First-principles data

crystal, symmetry, case, experimental value, theory, remark, result
PdZnAl4, I422, "Sn substituting for Zn, substitution level 1/4", -, PET-MAD-S 1.6 (machine-learned potential), -, substitution energy 1.41 eV
CuAg3Br4, P-43m, -, -, r²SCAN+D4, -, longitudinal speed of sound in a polycrystal 2.759 km/s; transverse speed of sound in a polycrystal 0.567 km/s; elastic Debye temperature 63.65 K
rutile-type zirconium oxide, -, "F substituting for O, 6.25% F-doped, under +1% (001) epitaxial strain", -, DFT-PBEsol, -, lattice constant a 4.902 Å; lattice constant c 3.235 Å; mean distance from the doped site to its 3 nearest neighbours 2.270 Å; change in volume per atom 0.373 %
GeSb2Se2Te2, R3m, "two-dimensional crystal, 1 ML", -, SCAN, doubtful: it includes the strain energy of another functional's geometry, formation energy -0.10 eV/atom
Pb2Si3C5, C2, "(100) surface, 15.0 Å film", -, DFT-PBE, -, computed smallest direct gap 1.004 eV
SnSiGeO6, P1, -, -, HSE06@PBE, -, computed widest gap near the Fermi level 4.916 eV; computed gap between filled and empty levels 4.916 eV
WZ aluminum arsenide, -, "(11-20) slab, 8.0 Å thin film", bulk AlAs (F-43m): smallest direct gap 2.9 eV (300 K), RPBE, -, computed smallest direct gap 1.755 eV
In2GaAl2Sb5, Cm, "neutral vacant Sb site (next to 1 Al and 3 Ga), 30-atom cell, chemical potentials of the pure elements", -, SevenNet-l3i5 (machine-learned potential), -, formation energy 2.15 eV